Computed values

formula; space group; system; functional; remark; result
baddeleyite-type hafnium oxide; -; W_Hf–Sr_Hf pair, charge -1, spin 1/2, about C1 symmetry, nucleus: O with 1 W at 1.91 Å, 1 Hf at 2.07 Å and 1 Sr at 2.46 Å, 1.91 Å from the atom with the most spin; r2SCAN on HSE06 geometries; in a test radical the isotropic part was over 25% off the all-electron value; "isotropic ¹⁷O hyperfine constant A_iso -4.72 MHz; uniaxial hyperfine constant b of the oxygen-17 nucleus (A∥ = a + 2b) -10.2 MHz"
gaseous V(NEtMe)4; -; name: tetrakis(ethylmethylamido)vanadium; G0W0@ωB97X-D3(BJ)//ωB97X-D3(BJ); not checked against measurements; "ionisation energy of occupied level 19, counted from the highest, degenerate levels grouped 18.8 eV; ionisation energy of occupied level 20, counted from the highest, degenerate levels grouped 21.3 eV; ionisation energy of occupied level 21, counted from the highest, degenerate levels grouped 23.5 eV; ionisation energy of occupied level 22, counted from the highest, degenerate levels grouped 26.7 eV"
V2AlC; P63/mmc; Ga migration by the vacancy mechanism, on Al's site, paired with a vacancy of Al; PBEsol on r2SCAN geometries; the same calculation in r2SCAN missed its lab check; extrinsic diffusion activation energy (fixed vacancy concentration) 0.73 eV
amorphous SiO2 containing one OH for every six silicon atoms (simulated as Si36O75H6); -; reaction Si-O + CH3OH → Si-OCH3 + H-O of one molecule with one Si-O bond, local geometry of one site selected for a low transition state: Si–O 1.63 Å, Si–O–Si 138°, 4 O nearest neighbours at the attacked Si, 2 Si at the leaving O; transition-state theory on r2SCAN+rVV10; "not checked against measurements; the glass is a bond-switching model; no tunnelling or back reaction"; log₁₀(k0/s⁻¹) at 900 °C, with the zero-point term absorbed into the prefactor k0 13.5
diffusion of Ge along the fcc Ir Σ5 (210)[001] symmetric tilt GB; -; -; RPBE; the same calculation in r2SCAN missed its lab check; "relative energy of substitutional Ge, referenced to the most stable Ge state there 0.00 eV; energy of the Ge_Ir–V_Ir pair relative to the most stable Ge state there 1.04 eV; energy difference between the Ge interstitial or interstitialcy and the most stable state of Ge there 1.04 eV"
tetragonal strontium titanate; I4/mcm; Cr_Ti center, charge -1, spin 3/2, about C1 symmetry, nucleus: O with 1 Ti at 1.90 Å, 1 Cr at 1.97 Å and 3 Sr at 2.65 to 2.75 Å, 1.97 Å from the atom with the most spin, mean of 3 alike; PBEsol on HSE06 geometries; "some of the distortion may be the host's own; its structure isn't quite that of the measured centre"; "isotropic ¹⁷O hyperfine constant A_iso 2.69 MHz; uniaxial hyperfine constant b of the oxygen-17 nucleus (A∥ = a + 2b) 1.21 MHz; nuclear quadrupole coupling constant of ¹⁷O -2.00 MHz; atomic spin population (Voronoi partitioning) 0.028 electrons"
decomposition of SiH2I2* into SiHI2* and H* over Si/Ti-terminated TiSi2(131) in the C54 phase (lattice constants ordered a < b < c); -; -; harmonic transition-state theory on rev-vdW-DF2; "this method missed its lab check on barriers; it probably has a faster way to split"; "log10 of the reverse rate constant in s⁻¹ at 300 °C, per site at unit coverages 5.8; log₁₀ of the surface reaction probability per collision from the gas phase at 300 °C 0.0"
m-zirconia; -; Nb_Zr–Hf_Zr pair, charge +1, atom: Hf with 7 O at 2.05 to 2.24 Å, part of the defect; DFT-r2SCAN; -; ground-state q_Bader(Hf) 2.65 e
wurtzite gallium nitride; -; Li_i center, charge +1, C3v symmetry, atom: the defect's Li, with 3 N and 6 Ga as neighbours; DFT-r2SCAN; -; "maximum eigenvalue of the atom's 3×3 on-site Hessian block (all other atoms frozen) 8.93 eV/Å²; self-force constant along the middle principal axis with the rest of the lattice frozen 8.75 eV/Å²; self-force constant along the softest principal axis with the rest of the lattice frozen 5.72 eV/Å²"
free-standing (111) slab of nonpolar orthorhombic (Pbcn) Hf0.5Zr0.5O2 with 5 cation layers; -; hkl referred to a 4.9×5.7×5.2 Å cell, Hf/Zr alternating planes, in-plane cell optimized but areas taken as cut, clean surfaces; PBEsol on r2SCAN+rVV10 geometries; not checked against measurements; parent-crystal ΔE vs. bulk monoclinic (P21/c) 146.2 meV per cation
gaseous Mo(NtBu); -; name: (tert-butylimido)molybdenum; binary-encounter-Bethe (BEB) theory on G0W0 levels//ωB97X-D3(BJ); "not checked against measurements; a ground state's spin is unsure"; "maximum total EI cross section 21.1 Å²; electron kinetic energy at the ionisation cross-section peak (E_peak) 66 eV"
cation-codoped polar orthorhombic Hf0.5Zr0.5O2 containing Mg (6.25% of cation sites) and W (6.25% of cation sites); -; fully relaxed, single Hf14Zr14Mg2W2O64 SQS; DFT (LDA); -; "orientationally averaged static dielectric constant, clamped cell 23.5; static dielectric constant along the long a axis at fixed strain 20.7; constant-strain static dielectric constant, b-axis component 25.6; static relative permittivity εr along the polar c-axis at constant strain 24.1"